Computed values

Ca5Ir2Bi (Fmmm); GGA-PBEsol; electronic DOS in a window of about ±0.4 eV centered on the Fermi energy: 0.427 states/eV per atom
Ta4CoSi (P4/mcc); r²SCAN+SOC; electronic DOS in a window of about ±0.4 eV centered on the Fermi energy: 0.690 states/eV per atom
Nb12Al13Co (P1), middle dopant pair; r2SCAN meta-GGA; electronic DOS in a window of about ±0.4 eV centered on the Fermi energy: 0.529 states/eV per atom
Sr4MnSnO8 (P4/mmm), substitutional N impurity at the O site (next to 1 Sn), 1 out of 16; PBEsol+DMFT (remark: not the ground state); long-time d-shell moment in the paramagnet (maximum over sites): 3.035 Bohr magnetons; highest instantaneous on-site magnetic moment of the d electrons: 3.238 Bohr magnetons
Mn6Fe3Co2Ni (Cm); r2SCAN meta-GGA; heat of formation: 0.47 eV/atom
Pd8AuZn2 (C2/m), (001) surface, 11.8 Å film; mBEEF; work function φ: 4.68 eV
MgIrZn2O6 (R3), neutral Li interstitial, 40-atom cell; DFT-LDA; electronic DOS in a window of about ±0.4 eV centered on the Fermi energy: 0.532 states/eV per atom
Ba3SrSe3Te (Pmmm); r2SCAN meta-GGA; polycrystalline transverse sound velocity: 2.157 km/s; Debye temperature from elastic wave velocities: 213.8 K
La8Rh5Ag (I-4), substitutional Zr impurity at the La site (next to 1 Ag and 2 Rh), 1 out of 16; r2SCAN meta-GGA; electronic DOS in a window of about ±0.4 eV centered on the Fermi energy: 0.684 states/eV per atom
NbGe, (001)-oriented slab, around 10 angstroms thick, outermost niobium swapped out for manganese; HSE12s; electronic DOS in a window of about ±0.2 eV centered on the Fermi energy: 0.381 states/eV per atom; spin polarization around the Fermi energy: 11.90 %; highest spin moment of any atom: 4.330 Bohr magnetons
Pt4Cu5Ge(001) slab (P-1), 11.5 Å thick film; HSE06 hybrid DFT; calculated band-gap energy: 0.00 eV
Rb2BaO2 (C2/m), substitutional Y impurity at the Ba site, 1 out of 7; r2SCAN meta-GGA (remark: doubtful); M_tot per cell: 0.000 Bohr magnetons; highest spin moment of any atom: 0.002 Bohr magnetons